cubic niobium nitride (No. 225), under a constant hydrostatic pressure of 8 GPa, in tension along [111], other stresses relaxed, stress and strain counted from the hydrostatic state by r2SCAN (remark: in r2SCAN the structure is unstable, or nearly so, even before it's strained) -> σ_true (tension, ε = 1%) 1.86 GPa, σ_true (tension, ε = 2.5%) 4.88 GPa, σ_true (tension, ε = 5%) 10.5 GPa, σ_true (tension, ε = 7.5%) 15.2 GPa, σ_true (tension, ε = 10%) 18.9 GPa, σ_true (tension, ε = 10.6%) 19.2 GPa
cubic cobalt (No. 225), in tension along [110], other stresses relaxed by r2SCAN (remark: past the first instability in PBEsol) -> σ_true (tension, ε = 6.2%) 10.8 GPa, σ_true (tension, ε = 6.9%) 10.9 GPa, σ_true (tension, ε = 7.5%) 10.8 GPa
hexagonal molybdenum phosphide (No. 187), WC-type structure, in tension along [0001], other stresses relaxed by RPBE -> σ_true (tension, ε = 15%) 30.7 GPa
hexagonal indium phosphide (No. 186), wurtzite structure, in tension along [10-10], other stresses relaxed by r2SCAN -> σ_true (tension, ε = 1%) 0.93 GPa, σ_true (tension, ε = 2.5%) 2.32 GPa, σ_true (tension, ε = 5%) 4.57 GPa, σ_true (tension, ε = 7.5%) 6.70 GPa, σ_true (tension, ε = 10%) 8.62 GPa, σ_true (tension, ε = 12.5%) 10.3 GPa
molybdenum (No. 229), periodically ordered alloy containing 1 Ga_Mo per 16 Mo lattice sites, neutral Mo15Ga cell of symmetry Pm-3m, in tension along [100], other stresses relaxed by r2SCAN -> σ_true (tension, ε = 15%) 25.3 GPa, σ_true (tension, ε = 17.5%) 22.6 GPa
hexagonal silicon carbide (No. 186), 6H polytype, in tension along [2-1-10], other stresses relaxed by PBEsol -> σ_true (tension, ε = 30%) 55.0 GPa, σ_true (tension, ε = 32.5%) 54.6 GPa
cubic indium arsenide (No. 216), under a constant hydrostatic pressure of 8 GPa, in tension along [111], other stresses relaxed, stress and strain counted from the hydrostatic state by r2SCAN -> σ_true (tension, ε = 15%) 15.7 GPa, σ_true (tension, ε = 17.5%) 17.4 GPa, σ_true (tension, ε = 20%) 18.6 GPa, σ_true (tension, ε = 22.5%) 19.2 GPa, σ_true (tension, ε = 25%) 19.3 GPa, σ_true (tension, ε = 27.5%) 19.0 GPa
tungsten (No. 229), periodically ordered alloy containing 1 Be_W per 16 W lattice sites, neutral W15Be cell of symmetry Pm-3m, in tension along [100], other stresses relaxed by PBEsol -> σ_true (tension, ε = 15%) 24.3 GPa
hexagonal tantalum disilicide (No. 180), C40 structure, in tension along [2-1-10], other stresses relaxed by PBEsol -> σ_true (tension, ε = 1%) 3.40 GPa, σ_true (tension, ε = 2.5%) 8.04 GPa, σ_true (tension, ε = 5%) 14.6 GPa, σ_true (tension, ε = 7.5%) 20.1 GPa, σ_true (tension, ε = 10%) 24.3 GPa, σ_true (tension, ε = 12.5%) 27.3 GPa
copper (No. 225), periodically ordered alloy containing 1 Se_Cu per 16 Cu lattice sites, neutral Cu15Se cell of symmetry Im-3m, in tension along [110], other stresses relaxed by r2SCAN -> σ_true (tension, ε = 1%) 1.13 GPa, σ_true (tension, ε = 2.5%) 2.49 GPa, σ_true (tension, ε = 5%) 3.80 GPa, σ_true (tension, ε = 6.2%) 4.17 GPa, σ_true (tension, ε = 7.5%) 4.28 GPa, σ_true (tension, ε = 8.2%) 4.30 GPa
ruthenium (No. 194), periodically ordered alloy containing 1 Ti_Ru per 16 Ru lattice sites, neutral Ru15Ti cell of symmetry P-6m2, in tension along [0001], other stresses relaxed by r2SCAN (remark: run without spin, though a magnetic state lies lower at the highest stress) -> σ_true (tension, ε = 15%) 35.5 GPa
BAs (F-43m), under a constant hydrostatic tension of 2 GPa, in tension along [111], other stresses relaxed, stress and strain counted from the hydrostatic state by r2SCAN -> σ_true (tension, ε = 14.1%) 26.0 GPa, σ_true (tension, ε = 15%) 25.9 GPa, σ_true (tension, ε = 16.2%) 25.1 GPa, σ_true (tension, ε = 17.5%) 23.3 GPa
cubic titanium nitride (No. 225), under a constant hydrostatic pressure of 8 GPa, in tension along [111], other stresses relaxed, stress and strain counted from the hydrostatic state by PBEsol (remark: past the first instability in r2SCAN) -> σ_true (tension, ε = 17.5%) 71.2 GPa
hexagonal vanadium disilicide (No. 180), C40 structure, in tension along [2-1-10], other stresses relaxed by PBEsol -> σ_true (tension, ε = 15%) 30.4 GPa, σ_true (tension, ε = 17.5%) 31.5 GPa, σ_true (tension, ε = 20%) 31.5 GPa, σ_true (tension, ε = 22.5%) 30.9 GPa, σ_true (tension, ε = 25%) 29.8 GPa
germanium (No. 227), periodically ordered alloy containing 1 As_Ge per 16 Ge lattice sites, neutral Ge15As cell of symmetry F-43m, in tension along [111], other stresses relaxed by RPBE -> σ_true (tension, ε = 1%) 0.78 GPa, σ_true (tension, ε = 2.5%) 2.06 GPa, σ_true (tension, ε = 5%) 4.11 GPa, σ_true (tension, ε = 7.5%) 5.85 GPa, σ_true (tension, ε = 10%) 7.51 GPa, σ_true (tension, ε = 12.5%) 8.61 GPa
HfSi2 (Cmcm), C49 structure, axes c < a < b, in tension along [001], other stresses relaxed by RPBE -> σ_true (tension, ε = 1%) 2.11 GPa, σ_true (tension, ε = 2.5%) 5.12 GPa, σ_true (tension, ε = 5%) 9.34 GPa, σ_true (tension, ε = 7.5%) 12.3 GPa, σ_true (tension, ε = 10%) 14.7 GPa
hexagonal beryllium (No. 194), in tension along [0001], other stresses relaxed by RPBE -> σ_true (tension, ε = 15%) 21.1 GPa, σ_true (tension, ε = 17.5%) 21.0 GPa, σ_true (tension, ε = 20%) 20.9 GPa, σ_true (tension, ε = 22.5%) 20.7 GPa
orthorhombic hafnium oxide (No. 29), polar orthorhombic structure, axes b < c < a, in tension along [001], other stresses relaxed by RPBE -> σ_true (tension, ε = 1%) 3.26 GPa, σ_true (tension, ε = 2.5%) 8.06 GPa, σ_true (tension, ε = 3.8%) 11.8 GPa, σ_true (tension, ε = 4.4%) 13.6 GPa, σ_true (tension, ε = 5%) 15.0 GPa
tetragonal niobium trialuminide (No. 139), D022 structure, in uniaxial strain normal to (110), lateral lattice held by PBEsol -> σ_true (tension, ε = 18%) 26.6 GPa, σ_true (tension, ε = 21%) 27.2 GPa, σ_true (tension, ε = 24%) 27.2 GPa, σ_true (tension, ε = 27%) 26.6 GPa
IrSi (Pnma), MnP-type structure, axes b < a < c, in tension along [001], other stresses relaxed by RPBE -> σ_true (tension, ε = 15%) 22.5 GPa, σ_true (tension, ε = 16.2%) 23.3 GPa, σ_true (tension, ε = 17.5%) 23.2 GPa, σ_true (tension, ε = 20%) 22.3 GPa
cubic cobalt disilicide (No. 225), fluorite-type structure, in tension along [211], other stresses relaxed by RPBE -> σ_true (tension, ε = 1%) 1.77 GPa, σ_true (tension, ε = 2.5%) 4.30 GPa, σ_true (tension, ε = 5%) 7.96 GPa, σ_true (tension, ε = 7.5%) 10.8 GPa
gallium arsenide (No. 216), periodically ordered alloy containing 1 N_As per 8 As lattice sites, neutral Ga8As7N cell of symmetry F-43m, in tension along [111], other stresses relaxed by r2SCAN (remark: the structure may change to another form before the highest stress) -> σ_true (tension, ε = 6.6%) 4.25 GPa, σ_true (tension, ε = 9.1%) 6.11 GPa, σ_true (tension, ε = 11.6%) 7.88 GPa, σ_true (tension, ε = 14.1%) 9.38 GPa, σ_true (tension, ε = 16.6%) 10.3 GPa, σ_true (tension, ε = 19.1%) 10.7 GPa
ZrB2 (P6/mmm), AlB2-type structure, in tension along [10-10], other stresses relaxed by PBEsol -> σ_true (tension, ε = 1%) 5.34 GPa, σ_true (tension, ε = 2.5%) 12.7 GPa, σ_true (tension, ε = 5%) 23.2 GPa, σ_true (tension, ε = 7.5%) 30.3 GPa, σ_true (tension, ε = 10%) 33.5 GPa, σ_true (tension, ε = 11.2%) 34.3 GPa
cubic ruthenium monosilicide (No. 221), in tension along [221], other stresses relaxed by RPBE (remark: past the first instability in r2SCAN) -> σ_true (tension, ε = 7.5%) 12.7 GPa, σ_true (tension, ε = 10%) 15.4 GPa, σ_true (tension, ε = 12.5%) 17.2 GPa, σ_true (tension, ε = 15%) 18.3 GPa, σ_true (tension, ε = 17.5%) 18.9 GPa, σ_true (tension, ε = 20%) 19.3 GPa